{"compound": "ScAl2", "space_group": "P6_3/mmc, No. 194", "expt.": "ScAl2 (Fd-3m): formation enthalpy = -141.6 kJ/mol (reaction calorimetry)", "method": "r²SCAN", "formation energy [eV/atom]": -0.5}
{"compound": "Ba3Pt4Sb2", "space_group": "P-62m, No. 189", "method": "r2SCAN+rVV10", "formation energy [eV/atom]": -0.9}
{"compound": "AgCdVO4", "space_group": "Cm, No. 8", "method": "TASK", "calculated band gap [eV]": 2.5}
{"compound": "Cs2SrH2F2", "space_group": "I4/mmm, No. 139", "method": "r²SCAN", "volume [Å³/atom]": 25}
{"compound": "Cs2MgGeSe4", "space_group": "I-42m, No. 121", "method": "G0W0@r2SCAN", "least direct gap by G0W0 from r2SCAN [eV]": 3.96, "excess of the least direct gap over the band gap by G0W0 from r2SCAN [eV]": 0.10}
{"compound": "Na2YbHgAs2", "space_group": "Pmc21", "method": "r²SCAN", "magnetic moment [μB/atom]": 0.0}
{"compound": "YNb4TcOs4", "space_group": "P4/mmm, No. 123", "method": "anisotropic Eliashberg theory in r2SCAN", "superconducting temperature by anisotropic Eliashberg theory in r2SCAN [K]": 2.7}
{"compound": "HgSi2O4", "space_group": "F-43m, No. 216", "method": "r²SCAN", "volume [Å³/atom]": 15}